rev-vdW-DF2 gives K₂GeBr₄ (C2/m) a polycrystalline shear wave velocity of 1.799 km s⁻¹ and a Debye characteristic temperature from elastic data of 187.7 K.
OFR2 predicts that CrZr₅ (P4/mmm) has a DOS within ~0.2 eV of E_F of 1.365 states/eV per atom, a spin polarization P close to the Fermi level of -21.49 % and a maximum local spin moment of 2.432 Bohr magnetons.